Relaxed structures from a DFT study of the aqueous cleavage of the Si-P bond of SiH2(OH)-PH2 (a cluster model of phosphorus-doped silicon) by water (helped by H3PO4); 3 further explicit waters

They can include metastable forms and fragments. Learned potentials proposed many of the starting structures.

The reactants' complex (16 H, 9 O, 2 P and 1 Si atoms, singlet), relaxed in B3LYP-D4 in a continuum of water:
28
pbc="F F F"
O -1.805 0.77 1.268
Si -2.481 1.832 0.189
P -0.951 2.363 -1.398
O 0.4 1.277 2.796
O 1.304 -1.115 2.181
P 1.148 -1.295 0.628
O 2.188 -0.356 -0.084
O 1.663 -2.743 0.393
O -0.255 -1.052 0.159
O 1.072 -3.729 -1.888
O 1.86 2.124 0.571
O -0.917 -1.928 -2.341
H -1.266 0.024 0.875
H -2.819 3.058 0.947
H -3.717 1.256 -0.399
H -1.821 3.219 -2.125
H -1.172 1.217 -2.207
H 0.298 1.592 3.707
H -0.505 1.229 2.403
H 0.98 -0.22 2.521
H 2.075 0.64 0.122
H 1.457 -3.153 -0.534
H 1.8 -3.634 -2.523
H 0.362 -3.107 -2.2
H 1.384 2.001 1.423
H 1.184 2.476 -0.04
H -0.728 -1.226 -2.983
H -0.738 -1.522 -1.459

The products' complex (16 H, 9 O, 2 P and 1 Si atoms, singlet), relaxed in B3LYP-D4 in a continuum of water:
28
pbc="F F F"
O -1.669 -0.377 1.479
Si -2.624 0.212 0.269
P 1.182 -4.119 -2.86
O 1.218 2.278 1.479
O 2.319 0.429 0.062
P 1.397 -0.687 -0.524
O 0.527 -0.081 -1.69
O 2.465 -1.579 -1.256
O 0.57 -1.402 0.489
O -1.719 1.021 -0.855
O -0.642 3.331 -0.247
O -0.475 1.311 3.301
H -0.834 -0.832 1.173
H -3.274 -0.89 -0.472
H -3.6 1.113 0.916
H 1.846 -5.364 -2.987
H 0.822 -3.99 -4.224
H 1.866 2.871 1.89
H 1.874 1.143 0.644
H -0.057 -4.644 -2.416
H -0.352 0.326 -1.41
H -0.077 0.774 4.002
H -1.365 1.937 -0.619
H 2.091 -2.368 -1.734
H 0.05 3.058 0.405
H -1.225 3.938 0.234
H 0.65 1.923 2.223
H -0.963 0.671 2.729

An intermediate (16 H, 9 O, 2 P and 1 Si atoms, singlet), relaxed in B3LYP-D4 in a continuum of water:
28
pbc="F F F"
O -1.948 1.449 3.034
Si -2.826 1.215 1.692
P -1.715 2.069 -0.15
O -0.52 -1.493 -1.432
O 1.89 0.855 1.182
P 0.739 -0.079 1.763
O 1.372 -1.539 1.877
O -0.442 -0.101 0.816
O 0.426 0.396 3.156
O 1.835 -2.529 -0.563
O 2.74 0.078 -1.171
O 0.63 0.525 -2.902
H -1.032 1.028 3.134
H -3.179 -0.167 1.326
H -4.024 2.074 1.792
H -2.386 3.179 -0.693
H -0.434 2.545 0.15
H -1.379 -1.923 -1.557
H -0.573 -0.993 -0.569
H 2.213 0.596 0.256
H 1.569 -1.973 0.996
H -1.592 1.172 -1.214
H 0.956 -2.378 -0.991
H 2.067 -3.457 -0.715
H 2.05 0.306 -1.841
H 2.634 -0.89 -1.051
H 0.115 -0.221 -2.509
H 0.814 0.255 -3.814

An intermediate (16 H, 9 O, 2 P and 1 Si atoms, singlet), relaxed in B3LYP-D4 in a continuum of water:
28
pbc="F F F"
O 1.793 -1.568 0.483
Si 0.786 -2.57 -0.315
P 2.256 -4.481 0.561
O -2.589 3.966 1.697
O -0.208 2.718 1.96
P 0.22 1.785 0.869
O 0.37 2.657 -0.461
O -0.971 0.738 0.529
O 1.437 0.931 1.088
O -0.266 -1.161 -1.039
O -3.293 1.839 0.169
O 1.039 1.078 -2.51
H 1.599 -0.594 0.66
H 1.104 -3.055 -1.668
H -0.339 -3.206 0.392
H 2.365 -4.606 1.961
H 1.915 -5.803 0.207
H -2.456 4.801 1.223
H -1.679 3.583 1.812
H 3.617 -4.458 0.197
H 0.656 2.115 -1.253
H -1.884 1.155 0.357
H -0.993 -1.422 -1.634
H -0.618 -0.423 -0.418
H -3.433 2.096 -0.756
H -3.153 2.691 0.661
H 0.725 0.218 -2.176
H 2 0.975 -2.598
